Computed values

Q: What does r2SCAN+D3(BJ)-ATM give for Cu substituting for Ge in In2Ge2O7 (Fd-3m) (1 in 8)?
A: The total spin magnetic moment of the cell is 1 μ_B and the max. atomic spin moment m<sub>s</sub> is 0.483 μ_B.

Task: estimate the PET-MAD-S 1.6 (machine-learned potential) result for the (100) surface of AgAl3 (P4/nmm) (10.1 Å film).
Answer: surface energy σ 1.14 J/m^2

Task: estimate the HISS result for a neutral Al vacancy in RbAlS2 (Ama2) (48-atom cell).
Answer: calculated largest energy gap near the Fermi level 3.169 eV, total spin magnetic moment of the cell 1 μ_B and max. atomic spin moment m<sub>s</sub> 0.231 μ_B

Task: estimate the GAM result for Ag<sub>3</sub>CuAl<sub>2</sub>(110) (P4mm) (6.4 Å film) (remark: doubtful: it includes the strain energy of another functional's geometry).
Answer: surface energy σ 1.17 J/m^2

Task: estimate the SOGGA result for ordered Mg<sub>0.4</sub>Cd<sub>0.6</sub>S(100) (I-4m2) (4.1 Å film) (remark: doubtful: it includes the strain energy of another functional's geometry).
Answer: surface energy σ 0.43 J/m^2

Task: estimate the r²SCAN result for Mo<sub>4</sub>CP (I422).
Answer: ρ 9.104 g/cm^3, average nearest-neighbor distance 2.410 angstrom, average bond length from P to its 10 closest atoms 2.436 angstrom and average bond length from C to its 10 closest atoms 2.436 angstrom

Q: What does HSE give for ordered AlAs<sub>0.125</sub>P<sub>0.375</sub>Sb<sub>0.5</sub> (C2) (remark: doubtful)?
A: The average electron effective mass is 0.34 m0.

Task: estimate the r²SCAN result for neutral interstitial magnesium in MgCd<sub>2</sub>S<sub>2</sub>Se (Cm) (36-atom cell, from the pure elements).
Answer: E<sub>form</sub> 1.21 eV